Simulation summary

formula & functional & remark & Allen-Feldman thermal conductivity (100 K) [W/(m K)] & Allen-Feldman thermal conductivity (150 K) [W/(m K)] & Allen-Feldman thermal conductivity (200 K) [W/(m K)] & Allen-Feldman thermal conductivity (250 K) [W/(m K)] & Allen-Feldman thermal conductivity (400 K) [W/(m K)] & Allen-Feldman thermal conductivity (500 K) [W/(m K)] \\
\hline
boron phosphorus aluminum oxide glass (B$_{0.59}$P$_{0.23}$Al$_{0.18}$O$_{1.73}$) & r2SCAN+rVV10 & a learned potential made the glass; this method failed its lab check; its conductivities tend to be low & 0.337 & 0.455 & 0.545 & 0.616 & 0.756 & 0.814 \\
Ge-Te-Sb-Se glass (28 at.% Te, 26 at.% Sb and 14 at.% Se, balance Ge) & r2SCAN+rVV10 & a learned potential made the glass; this method failed its lab check; its conductivities tend to be low & 0.148 & 0.155 & 0.157 & 0.159 & 0.160 & 0.160 \\